First-principles data

r²SCAN run on O diffusion along the Σ9 (114)[11̄0] STGB in fcc Au (remark: this method missed its lab check) finished: energy penalty for substitutional occupancy by O relative to its most stable state there = 0.28 eV, energy penalty for interstitial occupancy by O relative to its most stable state there = 0.00 eV